formula	symmetry	case	method	remark	result	measured
YRuIr	No. 74	biaxially strained by +1.5% in the (001) plane	hybrid DFT (HSE06)	-	theoretical band gap 0.00 eV	-
CdSe	P3121	-	hybrid DFT (HSE06)	doubtful: the result may owe much to the strain of another method's geometry	theoretical band gap 0.92 eV	CdSe (α, P63mc): band gap 1.74 eV (298 K)
InB4As5	Imm2	-	r2SCAN+D3(BJ)-ATM	-	cell volume per atom 15.9 A^3/atom	-
ordered CdS0.25Se0.25Te0.5	No. 156	-	DFT (r2SCAN)	-	effective mass of electrons 0.10 m0	-
ordered GaP0.5As0.5	No. 156	-	HISS	-	frequency of the lowest Γ-point optical mode (negative values denote imaginary frequencies) 46.00 1/cm	-
Zr5Li	No. 123	-	MS-PBEl	-	theoretical band gap 0.00 eV	-
NaBC	P63/mmc	-3% biaxial strain in the (0001) plane	DFT-LDA	-	strain energy 33.31 meV per atom; mean biaxial stress (tension positive) -20.88 GPa	-
NdNi4Ag	F-43m	-	OFR2	-	density of states N(E) averaged over approximately EF ± 0.2 eV 1.066 states/eV per atom; spin polarization around the Fermi energy 30.17 %; maximum local spin moment 2.357 μ_B	-
InBN2	No. 115	biaxially strained by +1.5% in the (110) plane	DFT (r2SCAN)	without LO-TO splitting	highest-frequency Γ mode without LO–TO splitting 881 1/cm	-
RbLiZnF6	No. 149	ε_[0001] = +1.5%, uniaxial	BEEF-vdW	-	strain energy -0.001 meV per atom; σ (uniaxial, tension positive) 0.306 GPa	-
ordered Hf0.5Zr0.5GeSb	No. 74	-	PET-OMAD-S (machine-learned potential)	-	transverse sound velocity vt of the polycrystalline aggregate 2.811 km/s; θD from the mean sound velocity 338.9 K	-
V3Zn4	No. 191	-	r2SCAN+SOC	-	cell volume per atom 14.2 A^3/atom	-
PdSb2	No. 58	ε_[010] = -2.4%, uniaxial	optB86b-vdW	-	theoretical band gap 0.00 eV	unstrained PdSb2 (Pa-3): band gap 0 eV (a metal, no gap)
SrCaZnGa	F-43m	-	DFT (PBEsol)	-	electrical resistivity at 300 K 36.4 micro-ohm cm	-
In2Al2NP3	Pmm2	-	GFN1-xTB (tight binding)	-	frequency of the lowest Γ-point optical mode (negative values denote imaginary frequencies) 55.61 1/cm	-
zinc-blende Si0.5Ge0.5	-	at a pressure of 4.5 GPa	DFT (PBEsol)	-	bulk elastic modulus 101 GPa	-